{"formula": "SiGe3O8", "sg": "#81", "case": "(001)-plane biaxial strain: +2.4%", "xc": "LDA", "min. optical phonon freq. at Γ (imag. as negative) [cm^-1]": 37.82}
{"formula": "Cd2OS", "sg": "P3m1", "case": "at 0.5 GPa", "xc": "SevenNet-l3i5 (machine-learned potential)", "min. optical phonon freq. at Γ (imag. as negative) [cm^-1]": 42.37}
{"formula": "GaAlP2", "sg": "C2/m", "case": "at 1 GPa", "xc": "r²SCAN", "min. optical phonon freq. at Γ (imag. as negative) [cm^-1]": 78.81}
{"formula": "antiperovskite InSc3N", "sg": "#221", "case": "-3% [111] uniaxial strain", "xc": "HSE06", "min. optical phonon freq. at Γ (imag. as negative) [cm^-1]": 154.7}
{"formula": "Hg2SSe", "sg": "Pmn21", "xc": "PBEsol", "remark": "metallic, and in good metals electrons carry most of the heat; the lattice part leaves out scattering by electrons, so may be too high", "min. optical phonon freq. at Γ (imag. as negative) [cm^-1]": 19.30, "mean κ_lat (T = 300 K) [W/(m·K)]": 0.985, "mean κ_lat of the monoisotopic crystal at T = 300 K [W/(m·K)]": 0.987}
{"formula": "TaLu3O7", "sg": "#20", "xc": "r²SCAN", "min. optical phonon freq. at Γ (imag. as negative) [cm^-1]": 65.81, "ε∞ (isotropic average)": 4.285, "directionally averaged long-wavelength refractive index": 2.070}
{"formula": "MgLi2GeTe4", "sg": "#82", "case": "(001)-plane biaxial strain: +2%", "xc": "r²SCAN", "min. optical phonon freq. at Γ (imag. as negative) [cm^-1]": 45.79, "ε∞ (isotropic average)": 6.041, "directionally averaged long-wavelength refractive index": 2.458}
{"formula": "CrV4", "sg": "#166", "case": "+2.25% shear, axes [11-20] and [0001]", "xc": "PBEsol", "min. optical phonon freq. at Γ (imag. as negative) [cm^-1]": 215.6}
{"formula": "V7Cr", "sg": "I4/mmm", "case": "+1.5% biaxial strain in the (001) plane", "xc": "HSE06", "min. optical phonon freq. at Γ (imag. as negative) [cm^-1]": 52.43}
{"formula": "Si", "sg": "Ia-3", "case": "at 8 GPa", "xc": "modified Tersoff (force field)", "min. optical phonon freq. at Γ (imag. as negative) [cm^-1]": -116.7}
{"formula": "Mg2Hg2Se3Te", "sg": "#115", "case": "(100)-plane biaxial strain: +1.6%", "xc": "PBEsol", "remark": "doubtful: differences from other cells or methods may come from unequal k-meshes, smearings or other settings", "min. optical phonon freq. at Γ (imag. as negative) [cm^-1]": 18.39}
{"formula": "Sn2Cu2Ca", "sg": "#12", "xc": "r²SCAN", "min. optical phonon freq. at Γ (imag. as negative) [cm^-1]": 96.37}
{"formula": "AlIn3As4", "sg": "#156", "case": "(0001)-plane biaxial strain: -0.75%", "xc": "PET-OMAD-S (machine-learned potential)", "min. optical phonon freq. at Γ (imag. as negative) [cm^-1]": 34.88}
{"formula": "MnP-type PtGe", "case": "(100)-plane biaxial strain: +1.5%", "xc": "HSE06", "min. optical phonon freq. at Γ (imag. as negative) [cm^-1]": 42.18}
{"formula": "Cd2HgZnTe4", "sg": "P3m1", "case": "+2.25% shear strain between [0001] and [11-20]", "xc": "PBEsol", "min. optical phonon freq. at Γ (imag. as negative) [cm^-1]": 19.43}
{"formula": "rutile SnO2", "case": "+1.2% shear, axes [001] and [110]", "xc": "HSE06", "min. optical phonon freq. at Γ (imag. as negative) [cm^-1]": 129.6}
{"formula": "HfSnO4", "sg": "Cmmm", "xc": "r²SCAN", "min. optical phonon freq. at Γ (imag. as negative) [cm^-1]": 123.0, "mean κ_lat (T = 300 K) [W/(m·K)]": 34.10, "mean κ_lat of the monoisotopic crystal at T = 300 K [W/(m·K)]": 34.77}
{"formula": "YNiGe", "sg": "P63/mmc", "xc": "PBEsol", "min. optical phonon freq. at Γ (imag. as negative) [cm^-1]": 66.23}
{"formula": "InPt2Zn", "sg": "#25", "xc": "BEEF-vdW", "min. optical phonon freq. at Γ (imag. as negative) [cm^-1]": 33.71}
{"formula": "chalcopyrite ZnSnN2", "sg": "I-42d", "case": "+1% biaxial strain in the (001) plane, other dimensions held", "xc": "PET-MAD-S 1.6 (machine-learned potential)", "min. optical phonon freq. at Γ (imag. as negative) [cm^-1]": 146.7}
{"formula": "Cr2Ta3", "sg": "#139", "xc": "HSEsol", "min. optical phonon freq. at Γ (imag. as negative) [cm^-1]": -59.92}
{"formula": "Pb5Si3", "sg": "#38", "xc": "PBEsol", "min. optical phonon freq. at Γ (imag. as negative) [cm^-1]": -27.76}
{"formula": "InSbTe3", "sg": "Cmc21", "xc": "r2SCAN+D3(BJ)", "min. optical phonon freq. at Γ (imag. as negative) [cm^-1]": 33.49}
{"formula": "GaRhRuNb", "sg": "#216", "xc": "LDA", "min. optical phonon freq. at Γ (imag. as negative) [cm^-1]": 151.4}
{"formula": "BiLa3Sc4O12", "sg": "#1", "case": "(001)-plane biaxial strain: +2%", "xc": "PBEsol", "min. optical phonon freq. at Γ (imag. as negative) [cm^-1]": 52.79, "ε∞ (isotropic average)": 5.293, "directionally averaged long-wavelength refractive index": 2.301}
{"formula": "Pb2Nb2O7", "sg": "Cmc21", "xc": "HSE06", "min. optical phonon freq. at Γ (imag. as negative) [cm^-1]": 23.51}
{"formula": "Ti3Zn2Sn", "sg": "P4/mmm", "case": "on the lattice of Ti3Zn2Ga", "xc": "HSEsol", "min. optical phonon freq. at Γ (imag. as negative) [cm^-1]": 99.45}
{"formula": "V2RbCsN4", "sg": "#216", "xc": "HSE06", "min. optical phonon freq. at Γ (imag. as negative) [cm^-1]": 79.09}
{"formula": "Zn4SeSPo2", "sg": "#82", "case": "+2% [110] uniaxial strain", "xc": "PBEsol", "min. optical phonon freq. at Γ (imag. as negative) [cm^-1]": 48.99}
{"formula": "InB4P4Sb", "sg": "#82", "xc": "r²SCAN", "min. optical phonon freq. at Γ (imag. as negative) [cm^-1]": 138.6, "mean κ_lat (T = 300 K) [W/(m·K)]": 49.67, "in-plane (⊥ c) lattice thermal conductivity at 300 K [W/(m·K)]": 47.95, "lattice thermal conductivity parallel to c (300 K) [W/(m·K)]": 53.13, "mean κ_lat of the monoisotopic crystal at T = 300 K [W/(m·K)]": 50.78}
{"formula": "Pb2TaCGe2", "sg": "#119", "xc": "PBEsol", "min. optical phonon freq. at Γ (imag. as negative) [cm^-1]": -49.92}
{"formula": "alpha-V2O5", "case": "uniaxial [010] strain of +4.5%, laterally clamped", "xc": "PBEsol", "min. optical phonon freq. at Γ (imag. as negative) [cm^-1]": 70.38}